PBEsol on HSE06 geometries gives Be on the Si site (Be_Si) in β-SiC (3C polytype, charge 0, spin 1, about C2v symmetry, nucleus: Be with 2 C at 1.78 to 1.79 Å, part of the defect, 2.11 Å from the atom with the most spin) an isotropic ⁹Be HFCC a_iso of 1.08 MHz, a dipolar hyperfine coupling constant T of ⁹Be (A∥ = a_iso + 2T) of 0.54 MHz, a ⁹Be quadrupole coupling constant of -1.33 MHz and a ∫(ρ↑ − ρ↓) dV over the atom's Voronoi cell of 0.106 electrons.
DD-PBE0 on HSE06 geometries predicts that Be on the Ga site (Be_Ga) in monoclinic Ga2O3 (charge +1, spin 1, on the Ga site with 4 O at a mean 1.84 Å, about C1 symmetry, nucleus: Be with 4 O at 1.59 to 1.79 Å, part of the defect, 1.79 Å from the atom with the most spin) (remark: a lower, rearranged state exists) has an isotropic ⁹Be HFCC a_iso of 3.06 MHz, a dipolar hyperfine coupling constant T of ⁹Be (A∥ = a_iso + 2T) of 0.64 MHz, a ⁹Be quadrupole coupling constant of -0.97 MHz and a ∫(ρ↑ − ρ↓) dV over the atom's Voronoi cell of -0.013 electrons.
HSE06 gives the complex formed by Be on the Al site and Li on the Al site (Be_Al–Li_Al) in wurtzite AlN [P63mc] (charge -1, spin 1, about C1 symmetry, nucleus: Be with 4 N at 1.78 to 1.84 Å, part of the defect, 1.78 Å from the atom with the most spin) an isotropic ⁹Be HFCC a_iso of 2.10 MHz, a dipolar hyperfine coupling constant T of ⁹Be (A∥ = a_iso + 2T) of -0.53 MHz, a ⁹Be quadrupole coupling constant of 0.23 MHz, a ∫(ρ↑ − ρ↓) dV over the atom's Voronoi cell of -0.006 electrons, a net s-electron spin within the atom's projector augmented-wave sphere of -0.003 electrons and a l = 1 component of the spin population in the atom's PAW sphere of -0.006 electrons.
DD-PBE0 on HSE06 geometries predicts that Be on Ga's site next to Be on Ga's site in wurtzite GaN [P63mc] (charge -1, spin 1/2, about Cs symmetry, nucleus: Be with 4 N at 1.77 to 1.83 Å, part of the defect, 1.77 Å from the atom with the most spin) has an isotropic ⁹Be HFCC a_iso of 4.03 MHz, a dipolar hyperfine coupling constant T of ⁹Be (A∥ = a_iso + 2T) of -1.09 MHz, a ⁹Be quadrupole coupling constant of 0.25 MHz and a ∫(ρ↑ − ρ↓) dV over the atom's Voronoi cell of -0.005 electrons.
DD-PBE0 on HSE06 geometries predicts that substitutional Be (Be_C) in diamond (C) (charge 0, spin 1, about Cs symmetry, nucleus: Be with 4 C at 1.61 to 1.74 Å, part of the defect, 1.74 Å from the atom with the most spin) has an isotropic ⁹Be HFCC a_iso of 2.33 MHz, a dipolar hyperfine coupling constant T of ⁹Be (A∥ = a_iso + 2T) of 1.81 MHz, a ⁹Be quadrupole coupling constant of -1.76 MHz and a ∫(ρ↑ − ρ↓) dV over the atom's Voronoi cell of 0.224 electrons.
PBEsol on HSE06 geometries predicts that the complex formed by Be on the B site and a N monovacancy (Be_B–V_N) in h-BN [P63/mmc] (at the measured lattice, charge +1, spin 1/2, about Cs symmetry, nucleus: Be with 3 N at 1.56 to 1.92 Å, part of the defect, 3.0 Å from the atom with the most spin) (remark: this charge is never the stable one) has an isotropic ⁹Be HFCC a_iso of 0.13 MHz, a dipolar hyperfine coupling constant T of ⁹Be (A∥ = a_iso + 2T) of -0.79 MHz and a ∫(ρ↑ − ρ↓) dV over the atom's Voronoi cell of 0.059 electrons.